Calculations on the reaction Ru(C6H6)(tmm)* → Ru(cyclo[CCHCHCHCHCH])(tmm)* + H* on Ru(0001) precovered with 7.5 NH per nm² (1.59 nm² cell, tmm: trimethylenemethane) with optB88-vdW//rev-vdW-DF2 (remark: the same calculation in rev-vdW-DF2 missed its lab check on clean surfaces' barriers; the layer has a lower arrangement that the search missed; the barrier may be too high, as the path starts above the reactants' lowest state) yield an activation barrier from the adsorbed reactant of 0.61 eV and an energy of the transition state less that on the clean surface, both relative to the gas of 0.67 eV.

With r2SCAN+rVV10//rev-vdW-DF2, we obtain for the reaction COOH* → CO* + OH* on Al/Ru-terminated RuAl(110) (remark: the same calculation in rev-vdW-DF2 missed its lab check; the saddle is mainly another motion than the bond's breaking; the slab's lower magnetic state isn't used) an activation barrier from the adsorbed reactant of 0.43 eV.

Calculations on the reaction Ir(acac)3* → Ir(CH3C(O)CC(CH3)O)(acac)2* + H* on Ir(211) precovered with 5.5 CH3 per nm² (1.82 nm² cell, acac: acetylacetonate) with r2SCAN+rVV10//rev-vdW-DF2 (remark: the same calculation in rev-vdW-DF2 missed its lab check on clean surfaces' barriers) yield an activation barrier from the adsorbed reactant of 0.96 eV and an energy of the transition state less that on the clean surface, both relative to the gas of 2.84 eV.

Calculations on the reaction N2O* → N2* + O* on Rh(111) precovered with 1.9 acac per nm² (1.57 nm² cell, acac: acetylacetonate) with optB88-vdW//rev-vdW-DF2 (remark: the same calculation in rev-vdW-DF2 missed its lab check on clean surfaces' barriers) yield an activation barrier from the adsorbed reactant of 0.08 eV, a reverse activation barrier from the separately adsorbed products of 2.61 eV and an energy of the transition state relative to the gas-phase reactant of -0.65 eV.

With r2SCAN+rVV10//rev-vdW-DF2, we obtain for the reaction AlH3(N(CH3)3)* → AlH3* + N(CH3)3* on Mo(110) precovered with 2.3 acac per nm² (1.75 nm² cell, acac: acetylacetonate) (remark: the same calculation in rev-vdW-DF2 missed its lab check on clean surfaces' barriers; it may split as it lands; the layer has a lower arrangement that the search missed; only an estimate, as no saddle converged) an activation barrier from the adsorbed reactant of 1.57 eV.